First-principles data

- Au2Ni8Fe in #12: r²SCAN net spin moment 0.76 μ_B/atom
- Ni3PdPt3Fe7 in #99, on the lattice of Fe7Co3PdNi3: rev-vdW-DF2 net spin moment 1.54 μ_B/atom
- MnNaKCl6 in #5, spins up-up-down: HSE net spin moment 0.11 μ_B/atom
- RhNiMnTa in #119, -0.75% uniaxial strain along [001]: r²SCAN net spin moment 0.00 μ_B/atom
- SrFeSn3 in I4mm: r²SCAN net spin moment 0.37 μ_B/atom
- VNb3As4Te4 in #5: r²SCAN net spin moment 0.17 μ_B/atom
- AuRuMn2Sb2 in #115, +3% uniaxial strain along [110]: PBEsol+SOC net spin moment 1.18 μ_B/atom
- PuSe2 in #129: TASK net spin moment 1.66 μ_B/atom